DFT results

adsorbate-free Ru(0001), band of the umbrella of CH3 bonded to Ru and Si (2 modes per cell) at the reacting site before the step Cl* + SiMe3* → SiMe3Cl (earlier: SiMe3Cl dissociates at its bond to Cl), lateral cell size 1.0 nm²; r2SCAN+rVV10 (remark: not checked against measurements); IR intensity per cell with the field normal to the surface 0.8 km/mol
the reaction HCOOH* → CHOH* + O* on Mo(110) precovered with 2.3 (Cp) per nm², 1.75 nm² cell; optB88-vdW//rev-vdW-DF2 (remark: the same calculation in rev-vdW-DF2 missed its lab check on clean surfaces' barriers; the barrier may be too high, as the path starts above the reactants' lowest state); activation barrier relative to the adsorbed reactant 0.40 eV; Ea,rev (from separately adsorbed products) 1.70 eV
free-standing 2H-MoS2 monolayer with Hf at the S site; rev-vdW-DF2 (remark: such values missed their lab check); (0/1+) level relative to the valence band maximum 0.13 eV; (0/1+) level's depth below the conduction band minimum 1.60 eV; vacuum-aligned ε(+1/0) -6.03 eV
gas-phase reaction AsH2Ph → AsH + C6H6; transition-state theory on ωB97M(2)//PBE0-D3(BJ) (remark: not checked against measurements; the program warned about an electronic state; the products need a change of spin); decadic logarithm of k∞ in s⁻¹ at a temperature of 200 °C -7.9; decadic logarithm of k∞ in s⁻¹ at a temperature of 300 °C -4.1; decadic logarithm of k∞ in s⁻¹ at a temperature of 400 °C -1.5
ditantalum nitride in No. 162, bound O–vacancy pair, with the vacancy on the N site,, lowest-energy N site; PBEsol on rescaled r2SCAN geometries (remark: not checked against measurements); base-10 logarithm of the number of vacancies per host atom needed to bind half of the oxygen atoms at 100 °C -25.2; base-10 logarithm of the number of vacancies per host atom needed to bind half of the oxygen atoms at 400 °C -14.3; base-10 logarithm of the number of vacancies per host atom needed to bind half of the oxygen atoms at 800 °C -9.2
low-density amorphous structure of InGaZnO4 at 5.24 grams per cubic centimetre, O atom (bonded to 1 In and 3 Zn; 3.75 Å from the defect) at an O vacancy (charge 0; the missing O was bonded to 1 In, 1 Ga and 1 Zn; nearest metals Ga at 1.5 Å, In at 1.9 Å, Zn at 3.0 Å, Zn at 3.4 Å and Zn at 3.7 Å); HSE06 on r2SCAN geometries (remark: such values missed their lab check; a learned potential made the glass); NQCC C_Q for ¹⁷O 2.16 MHz
(2×2) phase of fcc-site O on Ir(111) at 1/4 ML coverage, C atom (bonded to H, 2 C and Zr; one of 5 alike) of intact adsorbed ZrCp(NMe2)3, θ = 0.98 nm⁻²; r2SCAN on r2SCAN+rVV10 geometries; ground-state Bader charge of C -0.20 e; net Bader charge of the core-ionized carbon atom, core-hole charge included -1.29 e; extra electrons in the adsorbate's Bader volumes with the core hole relative to the ground state (overestimate of charge transfer) 0.60; spread of initial-state C 1s binding-energy shifts over like sites (maximum minus minimum) 0.17 eV
exit-channel complex of the gas-phase TiI4 + Al(C2H5)3 → Ti(C2H5)I3 + Al(C2H5)2I ligand exchange, spin singlet; ωB97X-D3(BJ); Al–I distance (bond formed in the reaction) 2.62 Å; Al–I Mayer BO (bond made in the reaction) 0.63
gaseous Mg(thd)⁻, anion of: (2,2,6,6-tetramethyl-3,5-heptanedionato)magnesium; ωB97M-V//ωB97X-D3(BJ); multiplicity of the electronic ground state 1
Si-rich a-SiN:H with 13 at.% H (Si52N56H16 model), reaction Si-H + HF → Si-F + H2 of one molecule with one Si-H bond, single representative site, d(Si–H) = 1.47 Å, attacked Si coordination: 1 H + 3 N, leaving H coordination: 1 Si; r2SCAN+rVV10 (remark: the glass is a bond-switching model); computed band gap at Γ of the host cell before the molecule is added 2.65 eV; computed zone-center band gap of the supercell with the intact molecule next to the reaction site 2.63 eV; computed Eg(Γ) at the transition state 2.64 eV; computed supercell band gap at Γ in the product state 2.65 eV
NiSi2, B step (close-packed, with a triangular microfacet) on the (111) surface, fluorite structure, unreconstructed, terrace ending in a whole Si-Ni-Si layer, one layer high, from the vicinal (221) surface with terraces 11.0 Å wide, second lowest-energy edge termination in PBEsol at midway chemical potentials, whose least coordinated atom is Ni with 4 neighbours, with 1 fewer Si atom per period than the crystal and its terraces would have; r2SCAN+rVV10 on rescaled PBEsol geometries (remark: this method missed its lab check); step formation energy per period at chemical potentials midway between the elemental limits 780 meV; step formation energy β per unit length (chemical potentials halfway between the elemental limits) 205.3 meV/Å; step energy per repeat unit under Ni-rich conditions (Δμ_Ni = 0 relative to elemental Ni) 509 meV; step energy per repeat unit under Si-rich conditions (Δμ_Si = 0 relative to elemental Si) 1052 meV
tetragonal ZrO2 (P42/nmc) whose cation sites are 12.5% Y and 6.25% Ce and whose O sites are 3.12% vacant for charge compensation, σ = 0, single SQS configuration, Zr26Y4Ce2O62; HSE06 (remark: not checked against measurements; the tetragonal cell is distorted, and is tetragonal only on average); computed bandgap energy (counting any defect levels) 3.86 eV
ionizing collision of an electron with a free GeOI2 molecule producing GeI2 + O⁺ + 2e; r2SCAN-D4//ωB97X-D3(BJ) (remark: not checked against measurements); minimum energy thermochemically required for the reaction at 0 K 17.37 eV
polar orthorhombic (Pca21) Hf0.5Zr0.5O2 with Mg on 3.12% of the cation sites and compensating vacancies on 1.56% of the O sites, (001) film, εxx = εyy = -2%, single SQS cell (Zr16Hf15MgO63); LDA (remark: not checked against measurements); εr^S (static, mean) 21.9; εzz^S (static, z along the film normal) 24.2; average high-frequency dielectric constant ε∞ 5.27; εaa(0) at fixed strain, a being the long axis 18.8; clamped static relative permittivity along b 22.7; clamped static relative permittivity along the polar axis c 24.2
the gas-phase reaction CuCl(OH2) → CuCl + H2O; ωB97M-V//PBE0-D3(BJ) (remark: this method missed its lab check); bond dissociation energy at 298 K (as an enthalpy) 111.1 kJ/mol; ΔrG (298 K, 1 bar) 74 kJ/mol; ΔrG (500 K, 1 bar) 49 kJ/mol; ΔrG (700 K, 1 bar) 24 kJ/mol
Si(100)-(2×1), with one H on each dimer atom, etch step (*Si)2(*SiH)SiH + I(g) → (*Si)2(*SiH)Si• + HI(g) (I• taking H), 1.18 nm² cell; HSE06-D3(BJ)//r2SCAN+rVV10 (remark: its electronic state is in doubt; its k-points omit Γ, so the gap may be too wide; the saddle covers only part of the step); computed electronic gap of the thin slab model at the TS geometry, counting surface states 0.55 eV
AlIn3As4 in No. 215, Zn_In defect, ordered alloy; HSE06 + a hydrogenic model with r2SCAN's band mass (remark: spin-orbit coupling matters here, and is left out; not checked against measurements); (1−/0) level relative to the valence band maximum 0.04 eV; (1−/0) level's depth below the conduction band minimum 0.99 eV
gaseous TiF4(SMe2)⁻, doublet, anion of: (dimethyl sulfide)tetrafluorotitanium; ωB97X-D3(BJ); distance from the Ti centre to the nearest ligand F atom 1.874 Å; maximum centre-to-ligand Ti–F distance 1.907 Å; d(Ti–S) 2.783 Å; min ∠F-Ti-F 98 °; ∠(F–Ti–F)_max 135 °; minimum F-Ti-S angle 79 °
clean IrO2(110) surface with an adsorbed Ru_3 cluster, no chemical reaction with the support; PBEsol (remark: the same calculation in r2SCAN+rVV10 missed its lab check; the thin slab distorts); energy of the heaped or upright form less the flat-lying form 0.78 eV
amorphous In-Ga-Zn oxide (In:Ga:Zn = 1:3:6), O atom (bonded to 2 Ga and 1 Zn; 2.51 Å from the defect) at an O vacancy (charge +2; the missing O was bonded to 1 Ga and 3 Zn; nearest metals Zn at 2.0 Å, Zn at 2.5 Å, Zn at 2.7 Å, Ga at 2.8 Å and Ga at 3.1 Å); LAK on r2SCAN geometries (remark: such values missed their lab check; a learned potential made the glass; includes a lasting rearrangement of the glass); NQCC C_Q for ¹⁷O 5.55 MHz
an N dangling bond (backed by two Si) near the interface of Si4O5N2 on Si(001), 3.7 Å into the amorphous Si4O5N2 from interface 2, total charge 0, reaction: N• + H2 → N-H + H; RPBE (remark: one path at one site in one model; not checked against measurements); reverse energy barrier 0.54 eV
gaseous Se(OH)2, name: dihydroxoselenium; B2GP-PLYP-D3(BJ)//ωB97X-D3(BJ) (remark: not checked against measurements); vertical IE 9.14 eV; adiabatic ionization energy 8.73 eV; adiabatic electron affinity (AEA) 0.73 eV; negative-ion vertical detachment energy 2.64 eV
wurtzite ZnO in P63mc, F migration by the vacancy mechanism, path: the lowest for long-range travel within one plane, on O's site, paired with a vacancy of O, charge +1; HSE06 (remark: a rival form or path lies close; not checked against measurements); volume of migration, defined as +∂Em/∂p 11.7 Å^3; dE_m/dε for in-plane biaxial strain, (001) plane (ε > 0 in tension) -63 meV/%; min. dE_m/dε over orientations (uniaxial stress ∥ [100], tensile ε > 0) -26 meV/%; maximum strain derivative of the migration barrier over orientations, uniaxial stress along [100] (tensile strain positive) -6 meV/%
diplatinum silicide(001) surface in No. 139, outer planes as cut: Si/Pt2/Si/Pt2 at depths of 0.0/1.5/3.0/4.5 Å, axes: 4.0 × 4.0 × 6.0 Å; optB88-vdW//rev-vdW-DF2 (remark: not checked against measurements); work function φ 5.07 eV [lab value: Pt2Si (I4/mmm): work function 5.6 eV]